amorphous In-Ga-O with In:Ga = 2:1, O atom (bonded to 3 In and 1 Ga at 1.89 to 2.48 Å), defect-free, melt-quenched sample 6 / r²SCAN with semicore states (remark: such values missed their lab check; a learned potential made the glass) / quadrupole coupling C_Q of ¹⁷O: -3.35 MHz
amorphous In-Zn-O with In:Zn = 1:5, O atom (bonded to 4 Zn; 3.65 Å from the defect) at an O vacancy (charge +2; the missing O was bonded to 3 In and 1 Zn; nearest metals In at 2.3 Å, In at 2.4 Å, In at 2.7 Å, Zn at 2.8 Å and Zn at 3.2 Å) / LAK on r²SCAN geometries (remark: such values missed their lab check; a learned potential made the glass; the sign means little, as η is near 1) / quadrupole coupling C_Q of ¹⁷O: -2.09 MHz
a-Ga<sub>2</sub>O<sub>3</sub>, O atom (bonded to 3 Ga; 2.85 Å from the defect) at interstitial H (charge -1; as a hydroxyl; nearest metals Ga at 2.5 Å, Ga at 2.6 Å, Ga at 2.9 Å, Ga at 3.2 Å and Ga at 3.2 Å) / r2SCAN meta-GGA (remark: such values missed their lab check; a learned potential made the glass; it may ionize in a larger cell; metals trap two of the electrons) / quadrupole coupling C_Q of ¹⁷O: 4.84 MHz / field-gradient asymmetry η: 0.50
amorphous In-Zn-O with In:Zn = 2:1, O atom (bonded to 3 In and 1 Zn; 3.20 Å from the defect) at an O vacancy holding two H (charge 0; as two H on metals; the missing O was bonded to 4 In; nearest metals In at 1.7 Å, In at 2.4 Å, In at 2.4 Å, In at 2.8 Å and Zn at 3.7 Å) / HSE06 on r²SCAN geometries (remark: such values missed their lab check; a learned potential made the glass; includes a lasting rearrangement of the glass) / quadrupole coupling C_Q of ¹⁷O: 1.71 MHz
amorphous In-Ga-Zn oxide (In:Ga:Zn = 4:1:1), O atom (neighbours In at 2.10 Å (which has 5 O), In at 2.15 Å (5 O), In at 2.18 Å (4 O); 2.34 Å from the defect) at an O vacancy with one H 3.6 Å away (charge -1; as H on metal; the missing O was bonded to 2 In, 1 Ga and 1 Zn; the metals nearest to the vacant site are Zn at 1.8 Å, In at 1.8 Å, Zn at 2.5 Å, In at 2.7 Å and In at 3.5 Å) / HSE06 on r²SCAN geometries (remark: such values missed their lab check; a learned potential made the glass; it may ionize in a larger cell; metals trap two of the electrons, and in HSE06 such forms are almost never as stable as charge +1) / quadrupole coupling C_Q of ¹⁷O: 6.16 MHz / field-gradient asymmetry η: 0.20
amorphous In-Ga-Zn oxide (In:Ga:Zn = 2:1:3), O atom (bonded to 2 In and 2 Zn; to 2 In and 1 Zn without the defect; 2.64 Å from the defect) at an O vacancy holding two H (charge 0; as two H on metals; the missing O was bonded to 4 In; nearest metals In at 2.2 Å, In at 2.3 Å, In at 2.4 Å, In at 2.8 Å and Zn at 3.0 Å) / HSE06 on r²SCAN geometries (remark: such values missed their lab check; a learned potential made the glass) / quadrupole coupling C_Q of ¹⁷O: -1.79 MHz
a-InGaZnO (In:Ga:Zn = 2:3:1), O atom (bonded to 2 Ga and 1 Zn; 2.01 Å from the defect) at interstitial H (charge +1; as a hydroxyl; nearest metals Zn at 2.3 Å, Ga at 2.6 Å, In at 2.6 Å, In at 2.7 Å and Ga at 2.9 Å) / LAK on r²SCAN geometries (remark: such values missed their lab check; a learned potential made the glass) / quadrupole coupling C_Q of ¹⁷O: -4.52 MHz
amorphous Ga-Zn-O with Ga:Zn = 1:2, O atom (bonded to 3 Ga; 2.64 Å from the defect) at an O vacancy holding one H (charge +1; as H on metal; the missing O was bonded to 1 Ga and 2 Zn; nearest metals Ga at 1.7 Å, Zn at 1.9 Å, Zn at 3.3 Å, Zn at 3.3 Å and Ga at 3.3 Å) / HSE06 on r²SCAN geometries (remark: such values missed their lab check; a learned potential made the glass) / quadrupole coupling C_Q of ¹⁷O: 6.14 MHz
amorphous In-Ga-O with In:Ga = 3:1, O atom (bonded to 3 In and 1 Ga; 3.00 Å from the defect) at an O vacancy (charge +2; the missing O was bonded to 2 In and 1 Ga; nearest metals Ga at 2.0 Å, In at 2.5 Å, In at 3.0 Å, In at 3.2 Å and Ga at 3.4 Å) / LAK on r²SCAN geometries (remark: such values missed their lab check; a learned potential made the glass; includes a lasting rearrangement of the glass) / quadrupole coupling C_Q of ¹⁷O: 2.25 MHz
amorphous In-Zn-O with In:Zn = 5:1, O atom (bonded to 2 In and 2 Zn; 2.91 Å from the defect) at an O vacancy holding two H (charge 0; as two H on metals; the missing O was bonded to 2 In and 1 Zn; nearest metals Zn at 1.9 Å, In at 2.2 Å, In at 2.4 Å, Zn at 3.2 Å and In at 3.4 Å) / LAK on r²SCAN geometries (remark: such values missed their lab check; a learned potential made the glass; the structure isn't a minimum in HSE06; the sign means little, as η is near 1) / quadrupole coupling C_Q of ¹⁷O: 3.00 MHz
a-InGaZnO (In:Ga:Zn = 1:3:6), O atom (bonded to 2 Ga and 2 Zn; 3.86 Å from the defect) at an O vacancy holding two H (charge 0; as two H on metals; the missing O was bonded to 3 In and 1 Zn; nearest metals Zn at 2.3 Å, In at 2.3 Å, In at 2.4 Å, In at 2.5 Å and In at 3.0 Å) / HSE06 on r²SCAN geometries (remark: such values missed their lab check; a learned potential made the glass) / quadrupole coupling C_Q of ¹⁷O: -1.81 MHz
a-InGaZnO (In:Ga:Zn = 1:1:2), O atom (bonded to 2 In and 1 Ga; 3.13 Å from the defect) at an O vacancy with one H 2.4 Å away (charge -1; as H on metal; the missing O was bonded to 1 In, 1 Ga and 2 Zn; the metals nearest to the vacant site are Zn at 1.5 Å, Zn at 1.6 Å, In at 2.0 Å, Ga at 3.0 Å and Ga at 3.6 Å) / r2SCAN meta-GGA (remark: such values missed their lab check; a learned potential made the glass; it may ionize in a larger cell; metals trap two of the electrons, and in HSE06 such forms are almost never as stable as charge +1; includes a lasting rearrangement of the glass) / quadrupole coupling C_Q of ¹⁷O: 4.80 MHz / field-gradient asymmetry η: 0.72
a-InGaZnO (In:Ga:Zn = 2:1:2), O atom (bonded to 2 In and 2 Zn at 2.06 to 2.20 Å), defect-free, melt-quenched sample 5 / LAK on r²SCAN geometries (remark: such values missed their lab check; a learned potential made the glass) / quadrupole coupling C_Q of ¹⁷O: 3.00 MHz
a-InGaZnO (In:Ga:Zn = 5:1:6), O atom (bonded to 2 In and 2 Zn; 3.54 Å from the defect) at an O vacancy holding one H (charge -1; as H on metal; the missing O was bonded to 2 In and 1 Ga; nearest metals Ga at 1.6 Å, In at 1.7 Å, In at 2.4 Å, Zn at 3.3 Å and Zn at 3.7 Å) / HSE06 on r²SCAN geometries (remark: such values missed their lab check; a learned potential made the glass; it may ionize in a larger cell; metals trap two of the electrons, and in HSE06 such forms are almost never as stable as charge +1) / quadrupole coupling C_Q of ¹⁷O: 2.90 MHz
amorphous Ga-Zn-O with Ga:Zn = 2:1, O atom (bonded to 3 Ga; to 3 Ga and 1 Zn without the defect; 3.50 Å from the defect) at an O vacancy (charge +2; the missing O was bonded to 3 Ga; nearest metals Ga at 2.5 Å, Ga at 3.3 Å, Zn at 3.3 Å, Zn at 3.4 Å and Ga at 3.5 Å) / LAK on r²SCAN geometries (remark: such values missed their lab check; a learned potential made the glass; includes a lasting rearrangement of the glass) / quadrupole coupling C_Q of ¹⁷O: 4.12 MHz
amorphous In-Ga oxide (In:Ga = 1:5), O atom (bonded to 2 In and 1 Ga; 2.53 Å from the defect) at interstitial H (charge -1; as a hydroxyl; nearest metals Ga at 2.3 Å, Ga at 2.7 Å, Ga at 2.7 Å, Ga at 2.7 Å and In at 2.8 Å) / HSE06 on r²SCAN geometries (remark: such values missed their lab check; a learned potential made the glass; metals trap two of the electrons, and in HSE06 such forms are almost never as stable as charge +1; includes a lasting rearrangement of the glass) / quadrupole coupling C_Q of ¹⁷O: 4.61 MHz